First-principles data

compound & case & functional & remark & defect charge transition energy (+2/+1) above the valence band edge of orthorhombic HfO$_{2}$ [eV] \\
\hline
missing oxygen atom with 2 added fluorine atoms near the interface of o-HfO$_{2}$(100) on a-SiO$_{2}$ & d = 0.3 Å from interface 1, in the o-HfO$_{2}$ region & HISS & one site in one model; a metastable level in HSE06; involves a charge at which the stack's own anions bond to each other; the same calculation in HSE06 missed its lab check & 2.35 \\